First-principles data

1. Pb2HfTiO6 in P4mm: PBE softest optical mode frequency at q = 0 (negative if unstable) -63.06 1/cm, one-third of the trace of the high-frequency dielectric tensor 6.447, orientationally averaged refractive index in the long-wavelength limit 2.539, n_e − n_o -0.095
2. Cd5S2Se2Te in I-4m2, [001] axis strained uniaxially by -1.5%: PET-OMat-S (machine-learned potential) softest optical mode frequency at q = 0 (negative if unstable) 31.39 1/cm